Calculated properties

FeIr2Pd (#166); HSE06 (remark: doubtful: it includes the strain energy of another functional's geometry); formation enthalpy: -0.05 eV atom⁻¹